{"compound": "amorphous mixed oxide of indium, gallium and zinc in the atomic proportions 1:3:6", "system": "metal with a share of the trapped electrons at an O vacancy (charge 0)", "method": "LAK on r2SCAN geometries", "remark": "such values missed their lab check; a learned potential made the glass; some sites may ionize in a larger cell; some sites include a lasting rearrangement of the glass", "largest absolute ⁷¹Ga NQCC (C_Q) across 31 sites where that atom is Ga [MHz]": 56.4, "⁷¹Ga NMR C_Q magnitude spread (1σ, 31 sites where that atom is Ga) [MHz]": 9.4}
{"compound": "a-InGaZnO4 cooled at a rate of 270 × 10¹² K/s", "system": "metal with a share of the trapped electrons at an O vacancy holding one H (charge -1; with two electrons trapped on metals)", "method": "LAK on r2SCAN geometries", "remark": "such values missed their lab check; a learned potential made the glass; most sites may ionize in a larger cell; some sites include a lasting rearrangement of the glass; most sites are probably less stable than at charge +1", "⁷¹Ga QCC magnitude (C_Q), avg. of 7 sites where the metal is Ga [MHz]": 18.3, "smallest magnitude of the ⁷¹Ga quadrupole coupling constant C_Q over 7 sites where the metal is Ga [MHz]": 6.0, "largest absolute ⁷¹Ga NQCC (C_Q) across 7 sites where that atom is Ga [MHz]": 24.5, "⁷¹Ga NMR C_Q magnitude spread (1σ, 7 sites where that atom is Ga) [MHz]": 6.0}